compound & symmetry & system & method & remark & result \\
\hline
hafnium zirconium titanium selenide (Hf2ZrTiSe8) & P2 & - & SOGGA & doubtful: it includes the strain energy of another functional's geometry & formation energy -1.24 eV/atom \\
Cl1 Cu1 H3 O3 Zn1 & P21/m & neutral native H interstitial (H_i), 36-site supercell & hybrid DFT (HSE06) & doubtful & calculated widest gap near the Fermi level 1.242 eV \\
Ga2 S3 Se1 Tl2 & Pm & - & DFT (PBEsol) & - & volume 22.6 Å³/atom \\
sodium lithium rhodium hydride (Na2LiRhH6) & Fm-3m & (110) face, 10.2-Å-thick slab & DFT (PBEsol) & - & electron affinity 2.69 eV \\
Br2 Cl2 Mo1 & C2/m & - & r²SCAN+SOC & - & net magnetic moment 0.20 μB/atom \\
silver bismuth telluride (Ag5BiTe6) & C2/m & neutral antisite Bi on the Te sublattice (Bi_Te) (site 2 of 2), 36-atom supercell, elemental reference states & DFT (r2SCAN) & doubtful: the cells may differ in a second way, such as a distortion that only some of them made, so their differences needn't come from the stated change & formation energy 0.44 eV \\
LaAl3S6 & R3 & - & DFT (PBEsol) & - & hole mass (harmonic mean over directions) 0.560 m_e; highest zone-centre vibration of the computed cell 380.4 cm⁻¹ \\
plutonium trichloride (PuCl3) & P63/m & - & DFT (r2SCAN) & - & largest spin moment on one atom 4.807 μB \\